First-principles data

cubic In2O3, (O_i–Zr_In) defect complex, charge 0, spin 1/2, on the In site with 6 O at a mean 2.19 Å, about C1 symmetry, nucleus: O with 3 In at 2.11 to 2.23 Å and 1 Zr at 2.18 Å, 2.49 Å from the atom with the most spin; HSE (remark: this charge is never the stable one; the sign means little, as η is near 1); ¹⁷O CQ: -1.02 MHz; quadrupole asymmetry parameter: 0.93